Simulation summary

amorphous Ta<sub>2</sub>O<sub>5</sub> layer between (001)-oriented TiN electrodes with an additional 5.2 oxygen atoms per square nanometre, model's 25 Ti atoms bonded to five N and one O in the electrode in a stack
functional: PBEsol on r2SCAN geometries
remark: atoms' shifts narrowly missed their lab check; one small model of the interface
mean initial-state Ti 2p binding-energy shift (relative to the mean line inside the electrode): 0.52 eV
lowest initial-state Ti 2p binding-energy shift (relative to the mean line inside the electrode): 0.33 eV
highest initial-state Ti 2p binding-energy shift (relative to the mean line inside the electrode): 0.72 eV

phosphosilicate glass (PSG) with P:Si = 1:8 (Si<sub>32</sub>P<sub>4</sub>O<sub>74</sub> model), reaction Si-O + HCl → Si-Cl + H-O of one molecule with one Si-O bond, at a typical Si–O–Si linkage of 156°, breaking bond 1.63 Å, target Si bonded to 4 O, leaving O to 2 Si
functional: transition-state theory on r2SCAN+rVV10
remark: not checked against measurements; the glass is a bond-switching model; the highest of 3 saddles; rough, as the saddle's unstable mode wasn't resolved; a higher saddle may lie on the way; no tunnelling or back reaction
log10 of the prefactor in s⁻¹ (including the zero-point term, 900 °C): 11.1

AlCl3F adsorbed on Al/Ir-terminated IrAl(110)
functional: optB88-vdW//rev-vdW-DF2
remark: the same calculation in rev-vdW-DF2 missed its lab check; some starts fell apart, so it may be short-lived
formation energy (against Al(s), HCl(g), HF(g) and H2(g)): -6.44 eV

MFM capacitor at V = 0 (film: Pca21 Hf<sub>0.5</sub>Zr<sub>0.5</sub>O<sub>2</sub> (001), both electrodes: W (110)), monodomain layer 8 cation planes thick, ordered cation sublattice, -2% strain along both in-plane axes, abrupt junctions, bcc W strained to be commensurate with the layer, P taken as the difference from cubic fluorite
functional: r2SCAN+rVV10
remark: not checked against measurements
out-of-plane polarization in the film's middle as a share of the bulk's: 104 %

zinc-blende CdS (F-43m), interstitial N
functional: r2SCAN with HSE06 band edges
remark: a lower state may be missing; such peaks were too low in GaN
emission peak if radiative (hole capture at charge 0): 0.84 eV

cluster of 4 Cu atoms on the clean Ta termination of θ-TaN(0001), minimum-energy configuration found, non-reacted with the surface
functional: PBEsol
remark: the same calculation in r2SCAN+rVV10 missed its lab check
binding energy per atom against isolated adatoms (positive if bound): 0.20 eV
energy to detach one atom as an isolated adatom: 0.31 eV
energy per atom relative to the bulk metal: -0.21 eV
binding energy per atom against free atoms (positive if bound): 4.29 eV
energy to split into adsorbed clusters of 2 and 2 atoms: 0.51 eV

interstitial H at the coincidence interface of tetragonal MoSi2(110) with β-Si3N4(0001), one solute atom per 0.53 nm², matched at 3:1 surface cells, rotated by 29.9°, Si3N4 strained by 3.1% and 2.8%
functional: RPBE
remark: the same calculation in r2SCAN missed its lab check; an idealized interface, with no sites tried inside the Si3N4; the fracture surfaces are metastable
Rice-Wang change in the work of separation per solute atom (negative if embrittling) (solute on the MoSi2 fracture surface): 0.07 eV

Ti (P63/mmc), H migration by the interstitial mechanism, no tunneling, in the fastest direction, nearly isotropic, under 1 bar of H2, as if the solution stayed dilute and no compound formed
functional: PBEsol + harmonic transition-state theory on rescaled r2SCAN geometries and vibrations
remark: the same calculation in r2SCAN missed its lab check on activation energies; beyond the dilute limit, so only a formal value
log10 of the permeability in atoms/(m s) (100 °C): 19.4
log10 of the permeability in atoms/(m s) (400 °C): 19.4
log10 of the permeability in atoms/(m s) (800 °C): 19.4

amorphous Al<sub>2</sub>O<sub>3</sub> with 7.2×10¹⁴ OH/cm², reaction Mo(CO)6 → Mo(CO)5* + CO at a full inhibitor layer of aniline (bound by aniline + OH* → C6H6N* + H2O; 4.5 per nm²), lateral cell area 1.11 nm², under 10 Pa of gas
functional: transition-state theory on rev-vdW-DF2//r2SCAN+rVV10
remark: not checked against measurements; from a constrained structure, not a true saddle; one patch of a glass that a learned potential made; the final products' energy is unknown; the slab has a lower form; with estimated vibrations
log10 of the net rate per site in s⁻¹, ignoring competing reactions (150 °C): -91.6
log10 of the net rate per site in s⁻¹, ignoring competing reactions (250 °C): -74.2
log10 of the net rate per site in s⁻¹, ignoring competing reactions (350 °C): -62.3

amorphous Si<sub>3</sub>N<sub>4</sub> surface terminated with 4.3 NH<sub>2</sub> and 4.3 NH per nm², etch step (*N)3Si(NH2) + HF(g) → (*N)2SiF(NH2) + *NH (HF breaking the Si-N back bond, with a neighbouring group of the surface as the proton's relay), reacting Si initially has N nearest neighbors at 1.73, 1.73, 1.79 and 1.79 Å and loses its bond to the one at 1.79 Å, 1.16 nm² cell
functional: r2SCAN+rVV10
remark: its edge-sharing tetrahedra may be unusually reactive; one patch of a glass that a learned potential made; one site of one small amorphous model; the surface is metastable, as it has a lower form
length of the new Si-F bond in the product: 1.60 Å
length of the new N-H bond in the product (shorter of two): 1.01 Å
length of the new N-H bond in the product (longer of two): 1.01 Å

gallium arsenide GaAs, complex of a Si-for-Ga substitution and an As-site vacancy, μ<sub>tot</sub>(q = +2) = 0 μB, μ<sub>tot</sub>(q = +1) = 1 μB, q = +2 in a metastable atomic configuration
functional: DD-r2SCAN + one-dimensional multiphonon theory with HSE06 coupling
remark: one charge is never the lowest (negative U); the pair isn't bound at some charges; one vibration describes it poorly; such values missed their lab check badly, and real capture can be far faster
direct multiphonon capture cross-section at 300 K (hole capture at charge +1): 1.1e-15 cm²

aqueous cleavage of the Si-O bond of Si(CH2NH2)(OH)2-OSiH3 (a cluster model of a low-k film or a silane's monolayer) by F⁻, associative pathway, 3 additional explicit waters, etchant concentration 1 mol/L
functional: B3LYP-D4/C-PCM
remark: this method missed its lab check
Gibbs energy rise at 25 °C (between the two points that set ωB97M-V's barrier): 65.9 kJ/mol

the reaction AlH(CH3)I* → AlHI* + CH3* on Al-terminated γ-TiAl(110)
functional: harmonic transition-state theory on optB88-vdW//rev-vdW-DF2
remark: the same calculation in rev-vdW-DF2 missed its lab check on barriers
log10 of the forward rate constant in s⁻¹ (200 °C): 8.2
log10 of the forward rate constant in s⁻¹ (300 °C): 8.9
log10 of the forward rate constant in s⁻¹ (400 °C): 9.5
log10 of the backward rate constant in s⁻¹ (300 °C, per site at unit coverages): 11.4
log10 of the reaction probability per collision from the gas (300 °C): 0.0

F-transfer step from adsorbed CF<sub>2</sub>C(O)O to the Ir(111) surface, CF<sub>2</sub>C(O)O* → CFC(O)O* + F*
functional: optB88-vdW//rev-vdW-DF2
remark: not checked against measurements
reaction energy (each species adsorbed separately): -0.09 eV

gaseous P(NH2), name: amidophosphorus
functional: ωB97M-V without VV10//ωB97X-D3(BJ)
remark: a ground state's spin is unsure
dipole moment: 1.98 D

isolated Si⁰–Cs⁰ atom pair, lowest electronic state found, relative to the separated-atom limit
functional: scalar-relativistic MP2
remark: not checked against measurements
interaction energy (1.3 Å apart): 54.03 eV
interaction energy (1.4 Å apart): 37.67 eV
interaction energy (1.5 Å apart): 26.06 eV
interaction energy (1.6 Å apart): 17.94 eV
interaction energy (1.8 Å apart): 8.423 eV
interaction energy (2 Å apart): 3.869 eV

gallium nitride GaN, complex of a Ga-site vacancy and a H interstitial, spin magnetic moments of 1 and 2 μB in charge states +1 and 0, respectively
functional: HSE06
remark: the spin is unsure; may be a broken-symmetry spin state; such energies were too low in their lab check
vertical emission energy if radiative (electron capture at charge +1): 2.08 eV
vertical photoionization energy (electron release from charge 0): 3.15 eV
vertical emission energy if radiative (hole capture at charge 0): 0.06 eV
vertical photoionization energy (hole release from charge +1): 1.13 eV

bare monoclinic ZrO2(-111), surface Zr atom (bonded to 7 O, and to F of the adsorbate; 1.4 Å below the adsorbate-free surface's top heavy atom) beside reacted hexafluorobutadiene (split into C4F4 (on O and Zr) and 2 × F (on Zr)), coverage 0.75 per nm²
functional: HSE06 ΔSCF on r2SCAN+rVV10 geometries
remark: its lab check passed, but had no case like this; other products may be lower; less sure for a transition metal in a compound
core-level Zr 3d5/2 binding-energy shift (relative to the substrate's own line): -0.16 eV

the gas-phase dissociative electron attachment e⁻ + ZnMe(hmds) → Zn(hmds)⁻ + CH3, hmds: bis(trimethylsilyl)amido
functional: B2GP-PLYP-D3(BJ)//ωB97X-D3(BJ)
remark: not checked against measurements
thermochemical threshold energy at 0 K: 1.45 eV

gas-phase reaction InH2(NiPr2) → InH2 + NiPr2
functional: PBE0-D3(BJ)
In-N distance to the leaving ligand in the reactant: 2.024 Å
total Wiberg-Mayer bond order to the leaving ligand: 1.01
relaxed force constant of the bond that breaks: 285 N/m
Bader charge on the leaving ligand in the reactant: -0.52 e
electronic dissociation energy to unrelaxed fragments: 280 kJ/mol

surface reaction Al(N(CH<sub>3</sub>)<sub>2</sub>)2Cl(ads) → Al(N(CH<sub>3</sub>)<sub>2</sub>)Cl(ads) + N(CH<sub>3</sub>)<sub>2</sub>(ads) on Al<sub>3</sub>Ta(110) with Al termination
functional: r2SCAN+rVV10//rev-vdW-DF2
remark: this method puts whole depositions too far uphill
reaction energy (each species adsorbed separately): 0.46 eV

a 4-atom Mo cluster on Ru(0001), with a quarter layer of O in hcp hollows (2×2), lowest heaped or upright form
functional: r2SCAN+rVV10
remark: the slab's magnetism may be an artefact
shortest Mo-Mo distance within the cluster: 2.31 Å
shortest distance to a surface O atom: 2.02 Å
net Bader charge on the cluster: 1.74 e
net Hirshfeld spin moment on the cluster: 0.0 μB
adhesion energy against the free cluster frozen in this shape (positive if bound): 10.47 eV

amorphous W2N, melt-quenched, atoms at rest
functional: r2SCAN + Kubo-Greenwood on PBEsol geometries
remark: this method missed its lab check on glasses; a learned potential made the glass
residual resistivity: 189 μΩ cm

methyl-functionalized amorphous SiO<sub>2</sub> (model of SiOCH) with 2.8 Si-CH<sub>3</sub>/nm² and 1.4 OH/nm², reaction O-H* + RuCpEt(CO)2 → O-Ru(C5H5)(CO)2* + C2H6 (RuCpEt(CO)2 = dicarbonyl(cyclopentadienyl)(ethyl)ruthenium) at a full inhibitor layer of bis(dimethylamino)dimethylsilane (bound by SiMe2(NMe2)2 + H* → SiC4H12N* + C2H7N; 0.7 per nm²), lateral cell area 1.45 nm², under 10 Pa of gas
functional: transition-state theory on r2SCAN+rVV10
remark: not checked against measurements; an unconfirmed saddle; one patch of a glass that a learned potential made; the slab may have a lower form; with estimated vibrations
log10 of the prefactor of the reaction from the adsorbed state in s⁻¹ (250 °C): 12.7
log10 of the rate constant of the reaction from the adsorbed state in s⁻¹ (250 °C): -8.7

HfSiO<sub>4</sub> (I4<sub>1</sub>/amd, #141), complex of a N-for-O substitution and a H interstitial, charge +1, spin 1/2, about C1 symmetry, nucleus: O with 1 Si at 1.63 Å and 2 Hf at 2.14 to 2.30 Å, 2.5 Å from the atom with the most spin
functional: r2SCAN on HSE06 geometries
remark: this charge is never the stable one
quadrupole coupling eQVzz/h of ¹⁷O: -2.11 MHz
net spin on the atom (in its Voronoi cell): 0.096 electrons

gas-phase dissociative ionization e⁻ + SiH(NsBu2) → Si(NsBu2)⁺ + H + 2 e⁻
functional: B2GP-PLYP-D3(BJ)//ωB97X-D3(BJ)
remark: not checked against measurements
thermochemical threshold energy at 0 K: 8.90 eV

Si–N bond cleavage by aqueous NH<sub>2</sub>O⁻ in the silicon nitride cluster model Si(NHSiH<sub>3</sub>)<sub>3</sub>-NH<sub>2</sub>, associative pathway, 3 additional explicit waters, etchant concentration 1 mol/L
functional: ωB97M-V/C-PCM//B3LYP-D4
remark: this method missed its lab check; a lower path may exist; ωB97M-V's Si-N barriers are far below those from measured etch rates
Gibbs energy barrier at 25 °C (largest rise from the reactants or any minimum reached first): 65.9 kJ/mol
log10 of the Eyring rate per bond in s⁻¹ (25 °C, 1 mol/L of etchant): 1.2

gaseous Si2H3, name: disilenyl radical
functional: PBE0-D3(BJ)//ωB97X-D3(BJ)
remark: not checked against measurements
vertical ionization energy: 8.52 eV
vertical electron affinity: 2.07 eV
anion vertical detachment energy: 2.21 eV

Cu (111), bare, reaction [C2H3O2]* + HfCl4 → Cl* + [C2H3O2]HfCl3* at a full inhibitor layer of acetic acid (bound by AcOH → C2H3O2* + ½ H2; 6.7 per nm²), lateral cell area 1.48 nm², under 10 Pa of gas
functional: transition-state theory on rev-vdW-DF2//r2SCAN+rVV10
remark: not checked against measurements; with estimated vibrations
log10 of the rate constant of the reaction from the adsorbed state in s⁻¹ (250 °C): 7.2

isolated Si⁰–Ni⁰ atom pair, lowest electronic state found, head-on collision, vs. center-of-mass energy
functional: scalar-relativistic PBE0
remark: not checked against measurements
distance of closest approach (at 1 eV): 1.555 Å
distance of closest approach (at 3 eV): 1.476 Å
distance of closest approach (at 10 eV): 1.314 Å
distance of closest approach (at 30 eV): 1.106 Å
distance of closest approach (at 100 eV): 0.874 Å
distance of closest approach (at 300 eV): 0.674 Å

reaction Al(CH3)3* → Al(CH3)2* + CH3* on Al/Ni-terminated NiAl(110) precovered with 8.5 CO per nm², simulation cell of 0.94 nm² in the surface plane
functional: r2SCAN+rVV10//rev-vdW-DF2
remark: this method puts whole depositions too far uphill; it may split as it lands
reaction energy (each species adsorbed separately): -0.11 eV

free-standing pristine monolayer 1T-HfS2, in a periodic sheet of 48 atoms
functional: r2SCAN+rVV10
net spin moment: 0.00 μB
radius of the widest straight channel through the sheet (to the nuclei): 1.20 Å